First-principles data

Compound, System, Theory, Remark, Result
amorphous In-Zn oxide (In:Zn = 1:5), "Zn atom (bonded to 4 O; 3.58 Å from the defect) at an O vacancy (charge +2; the missing O was bonded to 4 Zn; nearest metals Zn at 1.9 Å, Zn at 2.0 Å, Zn at 2.1 Å, Zn at 2.9 Å and Zn at 3.3 Å)", DFT (r2SCAN), such values missed their lab check; a learned potential made the glass, quadrupole coupling C_Q of ⁶⁷Zn -18.7 MHz; field-gradient asymmetry η 0.67
InGaZnO₄ in a low-density amorphous state at 5.24 g/cm³, "Zn atom (bonded to 4 O; 3.94 Å from the defect) at an O vacancy with one H 3.1 Å away (charge -1; as H on metal; the missing O was bonded to 1 In, 2 Ga and 1 Zn; the metals nearest to the vacant site are Zn at 1.6 Å, In at 2.0 Å, Ga at 2.3 Å, In at 3.2 Å and Ga at 3.4 Å)", LAK on r²SCAN geometries, "such values missed their lab check; a learned potential made the glass; it may ionize in a larger cell; metals trap two of the electrons, and in HSE06 such forms are almost never as stable as charge +1", quadrupole coupling C_Q of ⁶⁷Zn 23.3 MHz
amorphous indium zinc oxide with an atomic In:Zn ratio of 1:3, "Zn atom (bonded to 4 O; 2.42 Å from the defect) at interstitial H (charge -1; as a hydroxyl; nearest metals Zn at 2.3 Å, Zn at 2.4 Å, Zn at 2.5 Å, Zn at 2.5 Å and Zn at 2.5 Å)", DFT (r2SCAN), "such values missed their lab check; a learned potential made the glass; it may ionize in a larger cell; metals trap two of the electrons, and in HSE06 such forms are almost never as stable as charge +1", quadrupole coupling C_Q of ⁶⁷Zn 17.2 MHz; field-gradient asymmetry η 0.78
amorphous In-Zn oxide (In:Zn = 2:1), "Zn atom (bonded to 4 O; 2.60 Å from the defect) at interstitial H (charge -1; as a hydroxyl; nearest metals Zn at 2.5 Å, Zn at 2.6 Å, Zn at 2.6 Å, In at 2.7 Å and In at 2.8 Å)", LAK on r²SCAN geometries, "such values missed their lab check; a learned potential made the glass; it may ionize in a larger cell; metals trap two of the electrons, and in HSE06 such forms are almost never as stable as charge +1", quadrupole coupling C_Q of ⁶⁷Zn 19.8 MHz
amorphous indium zinc oxide with an atomic In:Zn ratio of 1:1, "Zn atom (bonded to 3 O; 3.77 Å from the defect) at an O vacancy holding one H (charge -1; as H on metal; the missing O was bonded to 1 In and 2 Zn; nearest metals Zn at 1.7 Å, In at 1.9 Å, Zn at 2.0 Å, Zn at 3.1 Å and Zn at 3.4 Å)", LAK on r²SCAN geometries, "such values missed their lab check; a learned potential made the glass; it may ionize in a larger cell; metals trap two of the electrons, and in HSE06 such forms are almost never as stable as charge +1", quadrupole coupling C_Q of ⁶⁷Zn 51.2 MHz
amorphous gallium zinc oxide with an atomic Ga:Zn ratio of 1:1, "Zn atom (bonded to 5 O; 3.96 Å from the defect) at an O vacancy holding one H (charge -1; as H on metal; the missing O was bonded to 1 Ga and 3 Zn; nearest metals Zn at 1.7 Å, Ga at 1.7 Å, Zn at 1.8 Å, Zn at 2.1 Å and Zn at 3.7 Å)", LAK on r²SCAN geometries, such values missed their lab check; a learned potential made the glass; it may ionize in a larger cell; metals trap two of the electrons, quadrupole coupling C_Q of ⁶⁷Zn -22.2 MHz
amorphous gallium zinc oxide with an atomic Ga:Zn ratio of 1:5, "Zn atom (bonded to 4 O; 2.95 Å from the defect) at interstitial H (charge +1; as a hydroxyl; nearest metals Zn at 2.5 Å, Zn at 2.5 Å, Zn at 2.6 Å, Zn at 2.8 Å and Zn at 2.9 Å)", DFT (r2SCAN), such values missed their lab check; a learned potential made the glass; includes a lasting rearrangement of the glass, quadrupole coupling C_Q of ⁶⁷Zn 32.8 MHz; field-gradient asymmetry η 0.24
amorphous gallium zinc oxide with an atomic Ga:Zn ratio of 2:1, "Zn atom (bonded to 4 O; to 5 O without the defect; 2.37 Å from the defect) at an O vacancy (charge +2; the missing O was bonded to 2 Ga and 2 Zn; nearest metals Ga at 2.2 Å, Zn at 2.4 Å, Ga at 2.4 Å, Zn at 2.7 Å and Zn at 2.8 Å)", HSE06 on r²SCAN geometries, such values missed their lab check; a learned potential made the glass, quadrupole coupling C_Q of ⁶⁷Zn -31.9 MHz
amorphous InGaZnO_x (In/Ga/Zn molar ratio 1/3/6), "Zn atom (neighbours O at 1.90, 2.17 and 2.17 Å; H at 1.57 Å; nearest metal Zn at 2.82 Å; 1.57 Å from the defect) at interstitial H (charge -1; as H on metal; nearest metals Zn at 1.6 Å, Zn at 1.8 Å, Ga at 2.5 Å, Zn at 3.1 Å and In at 3.2 Å)", DFT (r2SCAN), "such values missed their lab check; a learned potential made the glass; usually not the lowest form at this charge; the sign means little, as η is near 1", quadrupole coupling C_Q of ⁶⁷Zn -42.8 MHz; field-gradient asymmetry η 0.90
amorphous InGaZnO_x (In/Ga/Zn molar ratio 1/1/2), "Zn atom (bonded to 4 O; 2.91 Å from the defect) at interstitial H (charge -1; as a hydroxyl; nearest metals Ga at 2.3 Å, Ga at 2.4 Å, In at 2.8 Å, In at 2.8 Å and Zn at 2.9 Å)", LAK on r²SCAN geometries, "such values missed their lab check; a learned potential made the glass; it may ionize in a larger cell; metals trap two of the electrons, and in HSE06 such forms are almost never as stable as charge +1; includes a lasting rearrangement of the glass", quadrupole coupling C_Q of ⁶⁷Zn -22.8 MHz
amorphous InGaZnO_x (In/Ga/Zn molar ratio 2/1/3), "Zn atom (bonded to 4 O at 1.89 to 2.04 Å), defect-free, quenched sample 6", r²SCAN with semicore states, such values missed their lab check; a learned potential made the glass, quadrupole coupling C_Q of ⁶⁷Zn -21.7 MHz
amorphous indium zinc oxide with an atomic In:Zn ratio of 1:2, "Zn atom (bonded to 4 O; 2.50 Å from the defect) at interstitial H (charge +1; as a hydroxyl; nearest metals Zn at 2.3 Å, Zn at 2.5 Å, Zn at 2.5 Å, In at 2.6 Å and Zn at 2.7 Å)", HSE06 on r²SCAN geometries, such values missed their lab check; a learned potential made the glass, quadrupole coupling C_Q of ⁶⁷Zn 27.6 MHz
amorphous In-Ga-Zn oxide (In:Ga:Zn = 1:3:2), "Zn atom (bonded to 4 O at 1.97 to 2.04 Å), defect-free, quenched sample 6", r²SCAN with semicore states, such values missed their lab check; a learned potential made the glass, quadrupole coupling C_Q of ⁶⁷Zn 29.5 MHz
amorphous In-Ga-Zn oxide (In:Ga:Zn = 5:1:6), "Zn atom (bonded to 5 O; to 6 O without the defect; 2.72 Å from the defect) at an O vacancy (charge 0; the missing O was bonded to 2 In and 2 Zn; nearest metals In at 1.6 Å, In at 1.9 Å, Zn at 2.3 Å, Zn at 2.7 Å and Zn at 2.9 Å)", DFT (r2SCAN), such values missed their lab check; a learned potential made the glass, quadrupole coupling C_Q of ⁶⁷Zn -21.6 MHz; field-gradient asymmetry η 0.86
amorphous In-Ga-Zn oxide (In:Ga:Zn = 2:1:2), "Zn atom (bonded to 4 O; 3.26 Å from the defect) at interstitial H (charge -1; as H on metal; nearest metals In at 1.8 Å, In at 2.0 Å, Zn at 2.4 Å, Zn at 2.7 Å and In at 3.2 Å)", DFT (r2SCAN), such values missed their lab check; a learned potential made the glass; usually not the lowest form at this charge, quadrupole coupling C_Q of ⁶⁷Zn -9.9 MHz; field-gradient asymmetry η 0.89
amorphous gallium zinc oxide with an atomic Ga:Zn ratio of 1:2, "Zn atom (bonded to 4 O; 3.55 Å from the defect) at an O vacancy (charge 0; the missing O was bonded to 1 Ga and 2 Zn; nearest metals Zn at 1.6 Å, Zn at 1.6 Å, Ga at 1.6 Å, Zn at 3.3 Å and Zn at 3.4 Å)", LAK on r²SCAN geometries, such values missed their lab check; a learned potential made the glass, quadrupole coupling C_Q of ⁶⁷Zn -23.7 MHz